Calculated properties

cadmium mercury telluride (CdHg4Te5) [F222], Ag substituting for Hg (Ag_{Hg}) (site 1 of 2), 1-in-12 replacement by r²SCAN => substitution energy 0.6 eV
gallium aluminum arsenide (Ga2AlAs3) [Imm2], Bi substituting for As (Bi_{As}) (next to 1 Al and 3 Ga), (001)-oriented, in-plane biaxial strain of +0.75%, 1 of 15 sites doped by GGA-PBE (remark: doubtful: it includes the strain energy of another functional's geometry) => substitution energy 1.3 eV
stannite Cu2CdSnSe4 [I-42m], Sb substituting for Sn (Sb_{Sn}), 1-in-4 replacement by GGA-PBEsol => substitution energy 1.1 eV
B3 AlP, As substituting for P (As_{P}), 1-in-27 replacement by PET-OMAD-S+D3(BJ) (machine-learned potential) => substitution energy 0.3 eV
NbMoS2Se2 [P3m1], W substituting for Mo (W_{Mo}), 1-in-4 replacement by RPBE (remark: doubtful: it includes the strain energy of another functional's geometry) => substitution energy 0.3 eV
In2GaP2As [P3m1], Cd substituting for In (Cd_{In}) (site 4 of 4), 1-in-12 replacement by PBE+D3(BJ) (remark: doubtful: it includes the strain energy of another functional's geometry) => substitution energy 0.9 eV
Sn2S3Te [P3m1], Bi substituting for Te (Bi_{Te}), 1-in-4 replacement by optB88-vdW (remark: doubtful: it includes the strain energy of another functional's geometry) => substitution energy -0.2 eV
SnSb2Te4, Bi substituting for Sn (Bi_{Sn}) in a sheet, in-plane biaxial strain ε = +1%, substitution fraction 1/4 by rVV10 (remark: doubtful: it includes the strain energy of another functional's geometry) => substitution energy 0.8 eV